[HSE06+D3] trigonal ordered HfPtS1.5Se2.5 (space group P3m1), under uniaxial strain of -1% in the [1-100] direction: computed band gap = 0.8 eV